Calculations on WMoO6 (Amm2) with LDA (remark: doubtful: the gap is so narrow that the bands may be crossed or inverted) yield a calculated VBM–CBM gap of 0.06 eV.
With r2SCAN, we obtain for In3AlO6 (Cm) a mean atomic volume of 12.1 Å3/atom.
Calculations on a sheet of alpha-TeI (P-1) (1 layer) with LDA yield a valence band maximum below the vacuum level of 5.30 eV.
Calculations on the (010) surface of MgTa2O6 (Pmn21) (11.0 Å film) with PBEsol yield a valence band maximum below the vacuum level of 7.26 eV.
With PET-OMAD-S+D3(BJ) (machine-learned potential), we obtain for a 2D slab of monoclinic GaTe (C2/m) (1-layer slab) a cleavage energy of 0.50 J m-2.
With PBE, we obtain for In6AlP2As5 (Cm) (remark: doubtful: it includes the strain energy of another functional's geometry) an E_f of -0.27 eV atom⁻¹.
Calculations on the (11-20) PbGeCSi surface (P3m1) (7.6 Å thin film) with LDA (remark: doubtful: it includes the strain energy of another functional's geometry) yield a surface energy σ of 0.90 J m-2.
With PET-OMAD-S+D3(BJ) (machine-learned potential), we obtain for a 2D slab of ZrSSe (P3m1) (3L) a cleavage energy of 0.76 J m-2.
Calculations on the (11-20) Al2PAs surface (R3m) (11.9 Å thin film) with PBE+D3(BJ) yield a calculated VBM–CBM gap of 1.14 eV.
With PBEsol, we obtain for the O_H defect in KRbH2 (P4/mmm) (5% O substitution) (remark: doubtful: the moment doesn't fit the electron count, so bands are partly filled on this k-mesh) a calculated widest DOS gap near the Fermi level EF of 2.388 eV and a calculated gap between the highest occupied and lowest unoccupied levels of 0.000 eV.
With PBEsol, we obtain for the (11-20) InGaPSb surface (P3m1) (4.2 Å thin film) a surface energy σ of 0.46 J m-2.
With PET-OMat-S+D3(BJ) (machine-learned potential), we obtain for the As_Se defect (site 1 of 4) in Mo4Se4TeS3 (Cm) (1 out of 8) a ΔE_sub of 1.09 eV.